compound  symmetry  case  theory  defect formation enthalpy ΔHf [eV]
Sr₂Ca₂Sb₂O  Imm2, #44  V_Sr⁰ center (10-fold site), 35-atom cell, from the pure elements  MACE-MPA-0 (machine-learned potential)  2.72